DFT results

| compound | symmetry | case | method | remark | calculated smallest direct gap [eV] | measured |
|---|---|---|---|---|---|---|
| InGa4AsSb4 | Imm2 | (100) slab, film thickness 8.7 Å | HSE06 hybrid DFT | - | 1.282 | - |
| Lu2ZrO5 | Cmcm | (010) slab, film thickness 10.9 Å | HISS+SOC | - | 5.028 | - |
| Ca2N2I | C2/c | (010) slab, film thickness 8.1 Å | DFT-LDA | - | 0.406 | - |
| SrAg2S2 | P-3m1 | (0001) slab, film thickness 6.9 Å | HISS+SOC | - | 2.466 | - |
| RbSr2TaO5 | Immm | (010) surface, 6.2 Å film | HSE03+SOC | - | 3.104 | - |
| fluorite CaF2 | - | (311) slab, film thickness 9.8 Å | DFT-LDA | - | 5.943 | bulk CaF2 (fluorite, Fm-3m): smallest direct gap = 11.7 eV (single crystal, Γ15-Γ1 interband transition, above exciton peak, reflection spectra) |
| In2S3 | R-3c | (10-10) slab, film thickness 7.6 Å | PBEsol+D3(BJ) | - | 1.482 | bulk In2S3 (β, I41/amd): smallest direct gap = 2.03 eV (300 K, optical) |
| NaLiZnSe2 | C2/m | (110) slab, film thickness 7.6 Å | HISS | - | 3.596 | - |
| CaMgGe | P4/nmm | (100) slab, film thickness 13.1 Å | HSE12s | - | 0.411 | - |
| Pb4SnS5 | R-3m | (11-20) slab, film thickness 4.2 Å | HSE06 hybrid DFT | - | 2.184 | - |
| Cs2NH5 | Cm | (010) surface, 6.6 Å film | TASK | doubtful | 3.421 | - |
| PdF4 | Cmce | - | HSE06+D3(BJ) | doubtful | 0.923 | - |